Calculated properties

| compound | functional | shortest Ti–Si bond length between adsorbate and surface [Å] | shortest titanium-titanium bond from adsorbate to surface [Å] | shortest N–Si bond length between adsorbate and surface [Å] | longest Ti–N bond in the adsorbed species [Å] | longest C–N bond in the adsorbed species [Å] |
|---|---|---|---|---|---|---|
| Ti(N(CH3)2)2 adsorbed on Si-terminated C49-TiSi2(021) (axes a < c < b) | rev-vdW-DF2 | 2.58 | 2.90 | 1.86 | 2.17 | 1.48 |